DFT results

We ran r2SCAN+rVV10 on the ligand transfer Cl* + Si(CH3)3(NMe2) → NMe2* + SiCl(CH3)3, which hands NMe2 to a top Ni atom (originally bonded to 5 Cl) on (10-14) NiCl2 surface (1.44 nm² surface cell) (remark: its electronic state is in doubt) and found that its N-Ni distance at the transition state (a bond that the reaction forms) is 1.97 Å, its Si-Cl distance at the transition state (a bond that the reaction forms) is 2.29 Å, its Si-N distance at the transition state (a bond that the reaction breaks) is 2.71 Å, its Cl-Ni distance at the transition state (a bond that the reaction breaks) is 2.48 Å and its lower bound on the transition state's imaginary frequency is 114 cm-1.